Computed values

bare TiN(100), surface Ti atom (bonded to 5 N, and to C of the adsorbate; 0.1 Å below the adsorbate-free surface's top heavy atom) beside the adsorbed product of the step CCTBA → CO* + C11H10Co2O5* (CCTBA dissociates at its Co-C bond), coverage 0.86 per nm² / r2SCAN ΔSCF on r2SCAN+rVV10 geometries (remark: its lab check passed, but had no case like this; the product may have lower forms) / XPS chemical shift of Ti 2p3/2 from the substrate component -0.09 eV / ΔBE_initial(Ti 2p3/2) vs. substrate peak -0.11 eV / Ti 2p3/2 final-state shift vs. the substrate line 0.02 eV
clean anatase TiO2(101), surface Ti atom (bonded to 5 O, and to I of the adsorbate; 0.8 Å below the adsorbate-free surface's top heavy atom; one of 2 alike) beside intact adsorbed SiH2I2, coverage 0.86 per nm² / r2SCAN ΔSCF on r2SCAN+rVV10 geometries (remark: its lab check passed, but had no case like this; at best metastable, as a reacted form is lower; less sure for a transition metal in a compound) / XPS chemical shift of Ti 2p3/2 from the substrate component -0.15 eV / ΔBE_initial(Ti 2p3/2) vs. substrate peak -0.32 eV / Ti 2p3/2 final-state shift vs. the substrate line 0.17 eV
clean (001) face of TiSi2 in the C54 structure, surface Ti atom (bonded to 8 Si, and to Cl of the adsorbate; 0.1 Å above the adsorbate-free surface's top heavy atom; one of 2 alike) beside reacted SOCl2 (split into S (on Si and Ti), O (on Si and Ti) and 2 × Cl (on Ti)), coverage 0.64 per nm² / r2SCAN ΔSCF on r2SCAN+rVV10 geometries (remark: its lab check passed, but had no case like this; the thin slab distorts; the surface is metastable, as it has a lower form; other products may be lower) / XPS chemical shift of Ti 2p3/2 from the substrate component 0.87 eV / ΔBE_initial(Ti 2p3/2) vs. substrate peak 1.10 eV / Ti 2p3/2 final-state shift vs. the substrate line -0.23 eV
bare Mo(110), Ti atom (in I3Ti; bonded to 3 I, and to 4 Mo of the surface) of reacted TiI4 (split into I3Ti (on Mo) and I (on Mo)), coverage 0.89 per nm² / RPBE ΔSCF on r2SCAN+rVV10 geometries (remark: not checked against measurements; other products may be lower; less sure for a transition metal in a compound) / core-level Ti 2p3/2 binding-energy shift (relative to Ti bonded to 4 I in gaseous titanium tetraiodide, after adding the adsorbate-free surface's work function) -4.60 eV